heavily P-doped GaN (P6₃mc) at a doping level of 6.1×10²⁰ cm⁻³ (1.39% of N replaced), neutral dopants in a periodic supercell, undoped r2SCAN lattice parameters, without SOC | DFT-r2SCAN (remark: not checked against measurements) | calculated bandgap of the undoped material 2.326 eV
ZnO (P63mc) with Re on 2.78% of the Zn sites (1.2×10²¹ cm⁻³), periodic array of neutral dopants, at the undoped r2SCAN lattice, site symmetry 1, no spin-orbit coupling | HSE06 on r²SCAN geometries (remark: not checked against measurements) | calculated bandgap of the undoped material 2.514 eV
GaSb:Zn (F-43m, [Zn] = 1.1×10²¹ cm⁻³, 6.25% of the Ga sublattice), neutral dopants in a periodic supercell, lattice constants fixed at the undoped r2SCAN+rVV10 values, without SOC | TASK on r²SCAN geometries (remark: not checked against measurements) | calculated bandgap of the undoped material 0.889 eV
4H-SiC (P63mc) with Cd on 2.78% of the Si sites (1.3×10²¹ cm⁻³), periodic array of neutral dopants, site beside 4 C (hexagonal), at the undoped r2SCAN lattice, site symmetry 3m, no spin-orbit coupling | TASK on r²SCAN geometries (remark: not checked against measurements) | calculated bandgap of the undoped material 2.955 eV
Ga-site-doped GaN (P63mc, [Mn]/([Mn]+[Ga]) = 2.78%, N_Mn = 1.2×10²¹ cm⁻³), ordered doping, neutral 3m-symmetry centers, lattice parameters constrained to undoped r2SCAN values, excluding spin-orbit coupling | HSE06 on r²SCAN geometries (remark: not checked against measurements) | calculated bandgap of the undoped material 3.199 eV | calculated bandgap shift upon doping, measured between the host-like band edges 0.131 eV
GaP:Ge (F-43m, [Ge] = 1.5×10²¹ cm⁻³, 6.25% of the Ga sublattice), neutral dopants in a periodic supercell, undoped r2SCAN lattice parameters, without SOC | HSE06 on r²SCAN geometries (remark: not checked against measurements) | calculated bandgap of the undoped material 2.263 eV
4H polytype of SiC (P6₃mc) in which beryllium occupies 1.56% of the carbon sites (7.6×10²⁰ dopants per cm³), ordered array of neutral impurities on quasi-cubic (k) sites, 4 nearest-neighbor Si, pure host's r2SCAN lattice, local symmetry 3m, spin-orbit coupling neglected | TASK on r²SCAN geometries (remark: not checked against measurements) | calculated bandgap of the undoped material 2.955 eV
4H-SiC:Be (P63mc, [Be] = 3.0×10²¹ cm⁻³, 6.25% of C sites), ordered array of neutral impurities on quasi-cubic (k) sites, 4 nearest-neighbor Si, pure host's r2SCAN lattice, local symmetry 3m, spin-orbit coupling neglected | TASK on r²SCAN geometries (remark: not checked against measurements) | calculated bandgap of the undoped material 2.955 eV
oxygen-doped SiGe (F-43m) with a dopant concentration of 7.3×10²⁰ atoms/cm³ (3.12% of the germanium replaced), ordered alloy, periodic array of neutral dopants, at the undoped r2SCAN lattice, site symmetry mm2, no spin-orbit coupling | DFT-r2SCAN (remark: not checked against measurements) | calculated bandgap of the undoped material 0.774 eV
P-4m2 phase of Si₃Ge with titanium substituted for 2.08% of its silicon atoms (7.5×10²⁰ dopants per cm³), ordered alloy, periodic array of neutral dopants, site beside 2 Si and 2 Ge, at the undoped r2SCAN lattice, no spin-orbit coupling | DFT-r2SCAN (remark: not checked against measurements) | calculated bandgap of the undoped material 0.553 eV | calculated gap between occupied and unoccupied bands of the doped supercell at the sampled k-points 0.718 eV
rhombohedral InGaZnO₄ (R3m) with Sb substituting for 25% of the Zn (3.1×10²¹ dopants per cm³), layer-segregated Ga–Zn crystal, periodic neutral dopants, host r2SCAN lattice, Wyckoff site symmetry 1, SOC off | DFT-r2SCAN (remark: not checked against measurements) | calculated bandgap of the undoped material 1.748 eV
Nb-substituted rutile GeO₂ (P42/mnm) ([Nb] = 7.5×10²⁰ cm⁻³, 2.08% of Ge sites), neutral dopants in a periodic supercell, undoped r2SCAN lattice parameters, without SOC | TASK on r²SCAN geometries (remark: not checked against measurements) | calculated bandgap of the undoped material 3.378 eV